HfO$_{2}$ on InGaZn$_{4}$O$_{7}$ (both amorphous), O atom (bonded to 1 H at 0.97 Å, 2 Zn at 2.10 to 2.12 Å and 1 Hf at 2.25 Å; bonded to the added H; 1.3 Å into the amorphous InGaZn4O7 from the interface) at an O vacancy with added 2 H (charge +4; 1.2 Å into the amorphous InGaZn4O7 from the interface) in a stack
functional: r²SCAN ΔSCF on HSE06 geometries
remark: atoms' shifts narrowly missed their lab check; one small model of the interface; includes a wider rearrangement of the stack; the passivant doesn't stay bonded at the defect
core-level O 1s binding-energy shift (relative to the same atom without the defect): 2.82 eV